Calculations on CsCl-type ZrRu with PBE (remark: doubtful) yield a density of 9.113 g/cm³.

Calculations on YGa7N8 (space group Cmmm) with PBEsol yield a density of 7.096 g/cm³, a mean distance to the nearest neighbour of 2.080 Å, a lattice constant a of 6.134 Å, a lattice constant b of 8.545 Å, a lattice constant c of 6.152 Å and a mean distance from the Ga site to its 6 nearest neighbours of 2.144 Å.